First-principles data

Task: estimate the DFT-r2SCAN result for calcium orthostannate in Pbam.
Answer: electron mass (along c) 0.33 m_e, electron mass (along a) 0.42 m_e and electron mass (along b) 0.46 m_e

Task: estimate the DFT-r2SCAN result for ordered LaGa2.5Al0.5 in Amm2.
Answer: volume 21.7 Å³ per atom

Q: What does DFT-r2SCAN give for Ga2Mg8Zn in Immm?
A: The electrons per atom (filled shells, Zn 3d) is 10, the band centre from the Fermi level (filled shells, Zn 3d) is -7.50 eV, the electrons per atom (filled shells, Ga 4s) is 1.7, the band centre from the Fermi level (filled shells, Ga 4s) is -6.48 eV, the electrons per atom (filled shells, Ga 4p) is 3.9 and the band centre from the Fermi level (filled shells, Ga 4p) is -2.62 eV.

Q: What does r2SCAN+U+rVV10 shifted to the HSE06 gap give for Br2Cl2K2Mn in Immm?
A: The refractive index at long wavelengths is 1.72, the electronic permittivity is 2.98, the refractive index at 589 nm is 1.75, the birefringence at long wavelengths is 0.027, the birefringence at 589 nm is 0.032 and the Abbe number is 36.

Q: What does DFT-HSE06 give for gold monoselenide in C2/c?
A: The calculated band gap is 0.00 eV.
Experimentally, AuSe (β, C2/m) has a band gap of 0.7 eV (bulk).

Q: What does DFT-r2SCAN give for KCoVSe3 in P21/m?
A: The volume is 23.4 Å³ per atom.

Q: What does DFT-r2SCAN give for FeGeHf in Pnma?
A: The sizes of spin moments (with spin-orbit coupling, Fe) is 2.43 μB and the net spin moment (with spin-orbit coupling) is 2.05 μB per formula unit.

Q: What does DFT-r2SCAN give for BiRh2Y2 in P4/mbm?
A: The bulk modulus is 103 GPa.